## vacuum-separated HfO2 (112) slab containing 8 cation planes and constructed from the tetragonal structure (space group P42/nmc), Miller indices refer to a 3.6 × 3.6 × 5.2 Å cell, 2×1 supercell, clean surfaces
r2SCAN+rVV10 results
remark: not checked against measurements; it may have no barrier to the lower form; only metastable; the k-mesh can miss a band edge
ionisation potential averaged over the two faces: 6.42 eV
EA (average of both surfaces): 2.15 eV
calculated energy band gap (counting any surface states): 4.27 eV